Calculations on ordered SrPb2Sb1.5As0.5 (Cm) with PET-OMAD-S (machine-learned potential) yield a mean atomic volume of 32.8 A^3/atom.
Calculations on YNi2Ge (P63/mmc) with SevenNet-0 (machine-learned potential) yield a B_0 of 88 GPa.
Calculations on NaAgPbCdCl6 (R3) with DFT (r2SCAN) (remark: doubtful) yield an effective mass of electrons of 0.93 mₑ.
Calculations on Cd6SeTe5 (R3) with hybrid DFT (HSE06) (remark: doubtful: it includes the strain energy of another functional's geometry) yield a formation energy of -0.61 eV per atom.